| Compound | Space group | Functional | ΔH_f [eV/atom] |
|---|---|---|---|
| Al2BeP2 | P6_3/mmc | MACE-MPA-0 (machine-learned potential) | -0.08 |